First-principles data

* the reaction HCHO* → HCO* + H* on Ru(10-11): rev-vdW-DF2 (remark: this method missed its lab check) intrinsic activation energy of the surface step, from the adsorbed reactant 0.12 eV, E_TS relative to the gas-phase reactant -1.83 eV